We ran DFT-HSE06 on HfSe2S (space group P21/m) (carriers: electrons) and found that its minimum eigenvalue of the electron effective mass tensor at the HSE06 level is 0.10 m0, its HSE06 conduction-band effective mass in the heavy-mass direction is 4.41 m0, its assured electron DOS mass mde calculated with the HSE06 hybrid functional is 1.08 m0, its Nv*K* (electrons, HSE06) is 7.7, its assured electron Fermi-surface complexity factor Nv*K* at the HSE06 level is 7.7 and its min[E_CB2(k) − E_CB1(k)] for k near the CBM (HSE06) is 0.14 eV. When Ca2GeTeO7 (space group Imma) (carriers: both) is calculated with DFT-HSE06, the minimum eigenvalue of the electron effective mass tensor at the HSE06 level is 0.33 m0, the HSE06 conduction-band effective mass in the heavy-mass direction is 0.42 m0, the assured electron DOS mass mde calculated with the HSE06 hybrid functional is 0.35 m0, the Nv*K* (electrons, HSE06) is 1, the assured electron Fermi-surface complexity factor Nv*K* at the HSE06 level is 1 and the min[E_CB2(k) − E_CB1(k)] for k near the CBM (HSE06) is 2.6 eV. We ran DFT-HSE06 on CuGa3P2S2 (space group Pm) (carriers: electrons) and found that its minimum eigenvalue of the electron effective mass tensor at the HSE06 level is 0.19 m0, its HSE06 conduction-band effective mass in the heavy-mass direction is 0.30 m0, its assured electron DOS mass mde calculated with the HSE06 hybrid functional is 0.22 m0, its Nv*K* (electrons, HSE06) is 1, its assured electron Fermi-surface complexity factor Nv*K* at the HSE06 level is 1 and its min[E_CB2(k) − E_CB1(k)] for k near the CBM (HSE06) is 0.96 eV. When Ag2ZnSiO4 (space group Pc) (carriers: electrons) is calculated with DFT-HSE06, the minimum eigenvalue of the electron effective mass tensor at the HSE06 level is 0.33 m0, the HSE06 conduction-band effective mass in the heavy-mass direction is 0.43 m0, the HSE06 electron DOS mass is 0.37 m0, the assured electron DOS mass mde calculated with the HSE06 hybrid functional is 0.37 m0, the Nv*K* (electrons, HSE06) is 1 and the assured electron Fermi-surface complexity factor Nv*K* at the HSE06 level is 1. We ran DFT-HSE06 on Hf2TiS6 (space group C2/m) (carriers: electrons) and found that its minimum eigenvalue of the electron effective mass tensor at the HSE06 level is 0.34 m0, its HSE06 conduction-band effective mass in the heavy-mass direction is 3.47 m0, its assured electron DOS mass mde calculated with the HSE06 hybrid functional is 1.41 m0, its Nv*K* (electrons, HSE06) is 3.1, its assured electron Fermi-surface complexity factor Nv*K* at the HSE06 level is 2.5 and its min[E_CB2(k) − E_CB1(k)] for k near the CBM (HSE06) is 0.37 eV. When HgGeS (space group Pmn21) (carriers: electrons) is calculated with DFT-HSE06, the minimum eigenvalue of the electron effective mass tensor at the HSE06 level is 0.04 m0, the HSE06 conduction-band effective mass in the heavy-mass direction is 0.07 m0, the assured electron DOS mass mde calculated with the HSE06 hybrid functional is 0.05 m0, the Nv*K* (electrons, HSE06) is 0.9, the assured electron Fermi-surface complexity factor Nv*K* at the HSE06 level is 0.9 and the min[E_CB2(k) − E_CB1(k)] for k near the CBM (HSE06) is 1.57 eV. We ran DFT-HSE06 on PbSe (space group I41/amd) (carriers: electrons) and found that its minimum eigenvalue of the electron effective mass tensor at the HSE06 level is 0.17 m0, its HSE06 conduction-band effective mass in the heavy-mass direction is 1.06 m0, its assured electron DOS mass mde calculated with the HSE06 hybrid functional is 0.61 m0, its Nv*K* (electrons, HSE06) is 4.3, its assured electron Fermi-surface complexity factor Nv*K* at the HSE06 level is 4.3 and its min[E_CB2(k) − E_CB1(k)] for k near the CBM (HSE06) is 0.07 eV. We ran DFT-HSE06 on Ca3PbS4 (space group I4/mmm) (carriers: both) and found that its minimum eigenvalue of the electron effective mass tensor at the HSE06 level is 0.12 m0, its HSE06 electron DOS mass is 0.89 m0, its assured electron DOS mass mde calculated with the HSE06 hybrid functional is 0.89 m0, its Nv*K* (electrons, HSE06) is 10.8, its assured electron Fermi-surface complexity factor Nv*K* at the HSE06 level is 10.8 and its min[E_CB2(k) − E_CB1(k)] for k near the CBM (HSE06) is 1.27 eV. We ran DFT-HSE06 on Hf3OS5 (space group Cm) (carriers: electrons) and found that its minimum eigenvalue of the electron effective mass tensor at the HSE06 level is 0.26 m0, its HSE06 conduction-band effective mass in the heavy-mass direction is 6.73 m0, its assured electron DOS mass mde calculated with the HSE06 hybrid functional is 1.46 m0, its Nv*K* (electrons, HSE06) is 3.3, its assured electron Fermi-surface complexity factor Nv*K* at the HSE06 level is 3.2 and its min[E_CB2(k) − E_CB1(k)] for k near the CBM (HSE06) is 0.46 eV. We ran DFT-HSE06 on InAsSe3 (space group Pnma) (carriers: electrons) and found that its minimum eigenvalue of the electron effective mass tensor at the HSE06 level is 0.16 m0, its HSE06 conduction-band effective mass in the heavy-mass direction is 0.75 m0, its assured electron DOS mass mde calculated with the HSE06 hybrid functional is 0.57 m0, its Nv*K* (electrons, HSE06) is 2.5, its assured electron Fermi-surface complexity factor Nv*K* at the HSE06 level is 2.5 and its min[E_CB2(k) − E_CB1(k)] for k near the CBM (HSE06) is 0.00 eV. We ran DFT-HSE06 on CoSbSe (space group P213) (carriers: both) and found that its minimum eigenvalue of the electron effective mass tensor at the HSE06 level is 1.83 m0, its HSE06 conduction-band effective mass in the heavy-mass direction is 1.83 m0, its assured electron DOS mass mde calculated with the HSE06 hybrid functional is 3.03 m0, its Nv*K* (electrons, HSE06) is 2.1, its assured electron Fermi-surface complexity factor Nv*K* at the HSE06 level is 2.1 and its min[E_CB2(k) − E_CB1(k)] for k near the CBM (HSE06) is 0.00 eV. When Hg3Be4Te7 (space group C2) (carriers: both) is calculated with DFT-HSE06, the minimum eigenvalue of the electron effective mass tensor at the HSE06 level is 0.28 m0, the HSE06 conduction-band effective mass in the heavy-mass direction is 1.91 m0, the HSE06 electron DOS mass is 0.95 m0, the assured electron DOS mass mde calculated with the HSE06 hybrid functional is 0.32 m0, the Nv*K* (electrons, HSE06) is 3.4 and the assured electron Fermi-surface complexity factor Nv*K* at the HSE06 level is 0.9.